C2H4 adsorbed on a bare TiN(100) slab, coverage 0.86 per nm², intact by r2SCAN+rVV10 => net Bader charge on the adsorbate -0.08 e, work function change on adsorption -0.11 eV
AlBr2 adsorbed on Mo(111) by rev-vdW-DF2 (remark: some starts fell apart, so it may be short-lived) => net Bader charge on the adsorbate -0.28 e, work function change on adsorption (one adsorbate per 1.2 nm²) 0.29 eV, highest harmonic wavenumber of the adsorbate 292 cm-1
N,N-dimethylsilylamine adsorbed on clean Ta(110), coverage 0.81 per nm², intact by r2SCAN+rVV10 (remark: at best metastable, as a reacted form is lower in r2SCAN+rVV10) => net Bader charge on the adsorbate -0.98 e, work function change on adsorption -0.71 eV
SiCl2 adsorbed on Si-terminated CoSi2(111) precovered with 16.1 Si per nm², 1.12 nm² cell by rev-vdW-DF2 => net Bader charge on the adsorbate -0.06 e, work function change on adsorption -0.03 eV, highest harmonic wavenumber of the adsorbate 511 cm-1
CH3CO/W(110) adsorption system by rev-vdW-DF2 => net Bader charge on the adsorbate -1.21 e, work function change on adsorption (one adsorbate per 1.14 nm²) -0.26 eV, highest harmonic wavenumber of the adsorbate 2995 cm-1
H2S adsorbed on hydroxylated bixbyite Y2O3(111), with 3.1 bridging OH per nm², coverage 0.52 per nm², intact by r2SCAN+rVV10 (remark: at best metastable, as a reacted form is lower in r2SCAN+rVV10) => net Bader charge on the adsorbate -0.08 e, vacuum level shift on adsorption 0.40 eV
CH3C(C)O adsorbed on Al-terminated RuAl(100) by rev-vdW-DF2 => net Bader charge on the adsorbate -2.12 e, work function change on adsorption (one adsorbate per 1.07 nm²) 0.20 eV, highest harmonic wavenumber of the adsorbate 3052 cm-1
ring-C5 adsorbed on Rh(211), ring-C5: a ring of bare carbon atoms by rev-vdW-DF2 (remark: the surface itself rearranges) => net Bader charge on the adsorbate -0.95 e, work function change on adsorption (one adsorbate per 1.07 nm²) -0.11 eV, highest harmonic wavenumber of the adsorbate 1044 cm-1
CH3NC adsorbed on Cu(111) by rev-vdW-DF2 => net Bader charge on the adsorbate -0.22 e, work function change on adsorption (one adsorbate per 0.9 nm²) -0.89 eV, highest harmonic wavenumber of the adsorbate 3012 cm-1
Ti(C2H4)F3* on γ-TiAl(110) with Al termination by rev-vdW-DF2 => net Bader charge on the adsorbate -2.62 e, work function change on adsorption (one adsorbate per 1.37 nm²) 0.08 eV, highest harmonic wavenumber of the adsorbate 2983 cm-1
ZnMe2 adsorbed on hydroxylated monoclinic HfO2(-111), with 2.3 terminal OH and 2.3 bridging OH per nm², coverage 0.76 per nm², intact by r2SCAN+rVV10 => net Bader charge on the adsorbate 0.04 e, vacuum level shift on adsorption -0.13 eV
Al(acac)(CH3) adsorbed on Ni(111), acac: acetylacetonate by rev-vdW-DF2 => net Bader charge on the adsorbate 0.11 e, work function change on adsorption (one adsorbate per 0.85 nm²) -1.03 eV, highest harmonic wavenumber of the adsorbate 3028 cm-1